When F-site Si in alpha-aluminium fluoride is calculated with r2SCAN with HSE06 band edges (remark: an unsure finite-size correction), the zero phonon line (electron capture at charge +2) is 5.49 eV, the relaxation energy (electron capture at charge +2) is 1.87 eV, the mean phonon energy (electron capture at charge +2) is 69 meV, the lower bound on the Huang Rhys factor (electron capture at charge +2) is 27.3, the classical barrier to nonradiative capture (electron capture at charge +2) is 1.75 eV and the emission width at 300 K (electron capture at charge +2) is 0.91 eV.
We ran r2SCAN with HSE06 band edges on interstitial Ru in cubic BAs (F-43m) (remark: a lower state may be missing) and found that its zero phonon line (electron capture at charge +1) is 1.32 eV, its relaxation energy (electron capture at charge +1) is 0.26 eV, its mean phonon energy (electron capture at charge +1) is 36 meV, its lower bound on the Huang Rhys factor (electron capture at charge +1) is 7.2, its classical barrier to nonradiative capture (electron capture at charge +1) is 1.07 eV and its emission width at 300 K (electron capture at charge +1) is 0.29 eV.
We ran DD-RSH-CAM on As on N's site in ScAl7N8 (Cm) (an ordered alloy, on the 2a site with 4 Al neighbours at a mean 1.94 Å) and found that its zero phonon line (electron capture at charge +1) is 4.17 eV, its relaxation energy (electron capture at charge +1) is 0.83 eV, its mean phonon energy (electron capture at charge +1) is 63 meV, its lower bound on the Huang Rhys factor (electron capture at charge +1) is 13.2, its classical barrier to nonradiative capture (electron capture at charge +1) is 3.36 eV and its emission peak if radiative (electron capture at charge +1) is 3.34 eV.
We ran DD-RSH-CAM on Mo-site B in 3R-molybdenum disulphide (remark: this method missed its lab check on levels) and found that its zero phonon line (electron capture at charge 0) is 1.10 eV, its relaxation energy (electron capture at charge 0) is 0.08 eV, its emission peak if radiative (electron capture at charge 0) is 1.02 eV and its emission width at 300 K (electron capture at charge 0) is 0.15 eV.
We ran HSE06 hybrid DFT on substitutional Re in silicon-I and found that its zero phonon line (electron capture at charge 0) is 0.69 eV.
We ran HSE06 hybrid DFT on the As interstitial in aluminum antimonide (F-43m, #216) (remark: a lower state may be missing; a charge may not be stable; this method missed its lab check on levels) and found that its zero phonon line (electron capture at charge 0) is 1.06 eV, its relaxation energy (electron capture at charge 0) is 0.16 eV, its mean phonon energy (electron capture at charge 0) is 32 meV, its lower bound on the Huang Rhys factor (electron capture at charge 0) is 5.1, its classical barrier to nonradiative capture (electron capture at charge 0) is 1.22 eV and its emission peak if radiative (electron capture at charge 0) is 0.89 eV.
We ran r2SCAN with HSE06 band edges on O-site Si in HZO (P21, #4) (ordered alloy, substitution at a 2a site surrounded by 2 zirconium, 1 hafnium and 1 oxygen atoms, on average 2.21 Å away) and found that its zero phonon line (hole capture at charge +2) is 3.01 eV, its relaxation energy (hole capture at charge +2) is 1.10 eV and its emission width at 300 K (hole capture at charge +2) is 0.67 eV.
We ran r2SCAN with HSE06 band edges on the W interstitial in cassiterite (stannic oxide) (remark: a lower state may be missing; an unsure finite-size correction; the guest may have taken a host atom's site) and found that its zero phonon line (electron capture at charge +6) is 1.72 eV, its relaxation energy (electron capture at charge +6) is 0.71 eV, its mean phonon energy (electron capture at charge +6) is 62 meV, its lower bound on the Huang Rhys factor (electron capture at charge +6) is 11.4, its classical barrier to nonradiative capture (electron capture at charge +6) is 0.36 eV and its emission width at 300 K (electron capture at charge +6) is 0.54 eV.
We ran HSE06 hybrid DFT on W-site B in 2H-tungsten diselenide (remark: not checked against measurements) and found that its zero phonon line (electron capture at charge 0) is 0.95 eV, its relaxation energy (electron capture at charge 0) is 0.11 eV, its mean phonon energy (electron capture at charge 0) is 17 meV, its lower bound on the Huang Rhys factor (electron capture at charge 0) is 6.6, its classical barrier to nonradiative capture (electron capture at charge 0) is 1.57 eV and its emission peak if radiative (electron capture at charge 0) is 0.84 eV.
When Zr-site Bi in zircon-type ZrSiO4 is calculated with HSE06 hybrid DFT (remark: a charge may not be stable; this method missed its lab check on levels), the zero phonon line (electron capture at charge 0) is 4.53 eV, the relaxation energy (electron capture at charge 0) is 0.93 eV, the mean phonon energy (electron capture at charge 0) is 89 meV, the lower bound on the Huang Rhys factor (electron capture at charge 0) is 10.4, the classical barrier to nonradiative capture (electron capture at charge 0) is 3.49 eV and the emission peak if radiative (electron capture at charge 0) is 3.60 eV.
We ran DD-RSH-CAM on the Fe interstitial in 4H-silicon carbide (remark: a lower state may be missing; this method missed its lab check on levels) and found that its zero phonon line (electron capture at charge +2) is 2.17 eV, its relaxation energy (electron capture at charge +2) is 0.40 eV, its mean phonon energy (electron capture at charge +2) is 92 meV, its lower bound on the Huang Rhys factor (electron capture at charge +2) is 4.4, its classical barrier to nonradiative capture (electron capture at charge +2) is 1.96 eV and its emission peak if radiative (electron capture at charge +2) is 1.77 eV.
We ran HSE06 hybrid DFT on the Ag interstitial in α-aluminum oxide (remark: a lower state may be missing; the guest may have taken a host atom's site; this method missed its lab check on levels) and found that its zero phonon line (electron capture at charge +2) is 5.66 eV, its relaxation energy (electron capture at charge +2) is 1.48 eV, its mean phonon energy (electron capture at charge +2) is 78 meV, its lower bound on the Huang Rhys factor (electron capture at charge +2) is 19.0, its classical barrier to nonradiative capture (electron capture at charge +2) is 2.95 eV and its emission peak if radiative (electron capture at charge +2) is 4.18 eV.
We ran r2SCAN with HSE06 band edges on the Mo interstitial in cubic diamond (carbon) (remark: a lower state may be missing; not converged with the cell's size) and found that its zero phonon line (electron capture at charge +1) is 4.36 eV, its relaxation energy (electron capture at charge +1) is 0.43 eV, its mean phonon energy (electron capture at charge +1) is 108 meV, its lower bound on the Huang Rhys factor (electron capture at charge +1) is 4.0, its classical barrier to nonradiative capture (electron capture at charge +1) is 8.87 eV and its emission width at 300 K (electron capture at charge +1) is 0.52 eV.
When interstitial Mo in InAl7N8 (Cm) (an ordered alloy) is calculated with HSE06 hybrid DFT (remark: a lower state may be missing; this method missed its lab check on levels), the zero phonon line (hole capture at charge +1) is 2.67 eV, the relaxation energy (hole capture at charge +1) is 0.63 eV, the mean phonon energy (hole capture at charge +1) is 82 meV, the lower bound on the Huang Rhys factor (hole capture at charge +1) is 7.7, the classical barrier to nonradiative capture (hole capture at charge +1) is 1.65 eV and the emission peak if radiative (hole capture at charge +1) is 2.04 eV.
We ran r2SCAN+rVV10 with HSE06 band edges on the Ru interstitial in h-boron nitride (remark: a lower state may be missing) and found that its zero phonon line (electron capture at charge +1) is 2.82 eV, its relaxation energy (electron capture at charge +1) is 0.73 eV, its mean phonon energy (electron capture at charge +1) is 91 meV, its lower bound on the Huang Rhys factor (electron capture at charge +1) is 8.0, its classical barrier to nonradiative capture (electron capture at charge +1) is 1.49 eV and its emission width at 300 K (electron capture at charge +1) is 0.63 eV.
We ran r2SCAN with HSE06 band edges on Zn-site Re in indium gallium zinc oxide (R3m, #160) (remark: an unsure finite-size correction) and found that its zero phonon line (electron capture at charge +4) is 2.11 eV, its relaxation energy (electron capture at charge +4) is 0.91 eV, its mean phonon energy (electron capture at charge +4) is 82 meV, its lower bound on the Huang Rhys factor (electron capture at charge +4) is 11.1, its classical barrier to nonradiative capture (electron capture at charge +4) is 0.40 eV and its emission width at 300 K (electron capture at charge +4) is 0.67 eV.
We ran r2SCAN with HSE06 band edges on Al-site Ru in CuAu-ordered GaAlAs2 (ordered phase of the alloy) and found that its zero phonon line (electron capture at charge +1) is 0.93 eV, its relaxation energy (electron capture at charge +1) is 0.19 eV, its mean phonon energy (electron capture at charge +1) is 24 meV, its lower bound on the Huang Rhys factor (electron capture at charge +1) is 7.8, its classical barrier to nonradiative capture (electron capture at charge +1) is 0.73 eV and its emission width at 300 K (electron capture at charge +1) is 0.24 eV.
We ran DD-RSH-CAM on Hf-site As in hafnium orthosilicate (I41/amd, #141) (remark: a charge may not be stable; this method missed its lab check on levels) and found that its zero phonon line (electron capture at charge 0) is 5.78 eV, its relaxation energy (electron capture at charge 0) is 1.31 eV, its mean phonon energy (electron capture at charge 0) is 96 meV, its classical barrier to nonradiative capture (electron capture at charge 0) is 3.82 eV, its emission peak if radiative (electron capture at charge 0) is 4.47 eV and its emission width at 300 K (electron capture at charge 0) is 0.85 eV.
We ran HSE06 hybrid DFT on Y on Si's site in Si2ON2 (Cmc21) (remark: not checked against measurements) and found that its zero phonon line (electron capture at charge 0) is 5.58 eV, its relaxation energy (electron capture at charge 0) is 1.43 eV, its mean phonon energy (electron capture at charge 0) is 79 meV, its classical barrier to nonradiative capture (electron capture at charge 0) is 3.02 eV, its emission peak if radiative (electron capture at charge 0) is 4.15 eV and its emission width at 300 K (electron capture at charge 0) is 0.83 eV.
When the Si interstitial in ferroelectric orthorhombic hafnia is calculated with r2SCAN with HSE06 band edges (remark: a lower state may be missing), the zero phonon line (hole capture at charge 0) is 4.41 eV, the relaxation energy (hole capture at charge 0) is 1.70 eV and the emission width at 300 K (hole capture at charge 0) is 0.78 eV.
When interstitial Zn in β-Si3N4 (P63/m) is calculated with HSE06 hybrid DFT (remark: a lower state may be missing; this method missed its lab check on levels), the zero phonon line (hole capture at charge 0) is 3.03 eV, the relaxation energy (hole capture at charge 0) is 0.82 eV, the mean phonon energy (hole capture at charge 0) is 74 meV, the classical barrier to nonradiative capture (hole capture at charge 0) is 1.50 eV, the emission peak if radiative (hole capture at charge 0) is 2.21 eV and the emission width at 300 K (hole capture at charge 0) is 0.61 eV.
We ran r2SCAN with HSE06 band edges + a polaron self-interaction correction on Pd on In's site in bixbyite In2O3 (Ia-3) (on the 8a site with 6 O neighbours at a mean 2.18 Å) and found that its zero phonon line (hole capture at charge 0) is 2.02 eV, its relaxation energy (hole capture at charge 0) is 0.91 eV, its mean phonon energy (hole capture at charge 0) is 52 meV, its lower bound on the Huang Rhys factor (hole capture at charge 0) is 17.4, its classical barrier to nonradiative capture (hole capture at charge 0) is 0.34 eV and its emission width at 300 K (hole capture at charge 0) is 0.59 eV.
When Ta-site Sb in ferroelectric lithium tantalate (R3c, #161) is calculated with DD-RSH-CAM, the zero phonon line (electron capture at charge +1) is 4.99 eV, the relaxation energy (electron capture at charge +1) is 1.66 eV, the mean phonon energy (electron capture at charge +1) is 57 meV, the lower bound on the Huang Rhys factor (electron capture at charge +1) is 29.2, the classical barrier to nonradiative capture (electron capture at charge +1) is 1.68 eV and the emission peak if radiative (electron capture at charge +1) is 3.34 eV.
We ran DD-RSH-CAM on Ge-site Ag in GeSi3 (P-4m2, #115) (ordered phase of the alloy) (remark: this method missed its lab check on levels) and found that its zero phonon line (hole capture at charge -1) is 0.58 eV, its relaxation energy (hole capture at charge -1) is 0.12 eV, its mean phonon energy (hole capture at charge -1) is 30 meV, its lower bound on the Huang Rhys factor (hole capture at charge -1) is 4.1, its classical barrier to nonradiative capture (hole capture at charge -1) is 0.41 eV and its emission peak if radiative (hole capture at charge -1) is 0.45 eV.